First-principles data

crystal  space group  system  theory  remark  result
CsRhSe₂  P3̄m1, #164  (112̄0) face, d_slab = 11.6 Å  HISS  -  ionisation energy 3.69 eV
Al2PBi  I-42d  -  MS-PBEl  -  ΔH_f -0.26 eV per atom
Fe₂Pt₂Ni₅  C2/m, #12  (100) face, d_slab = 12.0 Å  DFT-PBEsol  -  workfunction 5.08 eV
Rb₅AuO₂Po  P4/mmm, #123  neutral Rb vacancy (10-fold site), pure-element reservoirs, 36-atom supercell  DFT (r2SCAN)  -  defect formation energy 2.25 eV
MgPd₁₄In  P4/mmm, #123  neutral Pd vacancy (site 1 of 5), periodic cell with 32 atoms  GAM  -  near-Fermi-level density of states (DOS, window half-width ≈ 0.4 eV) 1.132 states/eV per atom
In₅AlN₄P₂  P3m1, #156  -  WC  doubtful: it includes the strain energy of another functional's geometry  ΔH_f -0.07 eV per atom
ScCoIn₅  P4/mmm, #123  neutral In vacancy (11-fold site), pure-element reservoirs, 28-atom supercell  MACE-MPA-0 (machine-learned potential)  -  defect formation energy 0.83 eV
MgNi₃  P6₃/mmc, #194  (101̄0) face, d_slab = 8.9 Å  PBEsol+SOC  -  near-Fermi-level density of states (DOS, window half-width ≈ 0.2 eV) 1.109 states/eV per atom; maximum site-projected spin moment 0.464 Bohr magnetons; magnitude of the largest atomic orbital magnetic moment 0.052 Bohr magnetons
PdNiIn₄  Fmmm, #69  Pb dopant on an In site, 1 out of 16  r²SCAN+SOC  -  near-Fermi-level density of states (DOS, window half-width ≈ 0.4 eV) 0.444 states/eV per atom
MnFe₄  Fmmm, #69  (010) face, d_slab = 3.9 Å  DFT (r2SCAN)  -  magnetization M 2.67 μB per atom
TiWGe₄  F222, #22  -  DFT (LDA)  -  near-Fermi-level density of states (DOS, window half-width ≈ 0.2 eV) 0.407 states/eV per atom
Sc₂ZrN₃  P3̄m1, #164  Ti dopant on a Zr site, 1 out of 4  DFT (r2SCAN)  -  near-Fermi-level density of states (DOS, window half-width ≈ 0.4 eV) 0.193 states/eV per atom
Ni₃Cu₃S₈  R3̄m, #166  neutral Cu antisite on the Ni site, periodic cell with 28 atoms  DFT (r2SCAN)  -  near-Fermi-level density of states (DOS, window half-width ≈ 0.4 eV) 0.636 states/eV per atom
AgCuO₂  P2₁/c, #14  (010) face, d_slab = 9.8 Å  r²SCAN+D4+SOC  doubtful: it includes the strain energy of another functional's geometry  γ_surf 1.48 J/m^2
Y3SnTe2  C2/m  Zr substituting for Y (site 2 of 2), 1 in 15  HSE12s  -  near-Fermi-level density of states (DOS, window half-width ≈ 0.4 eV) 0.330 states/eV per atom
CoNi₃  C2/m, #12  -  DFT-PBEsol  -  unit cell dimension a 4.232 angstrom; length of lattice vector b 2.445 angstrom; lattice constant c 8.135 angstrom; density 9.415 g/cm³; nearest-neighbor distance averaged over all atoms 2.440 angstrom; average distance from Ni to its 12 nearest neighbors 2.449 angstrom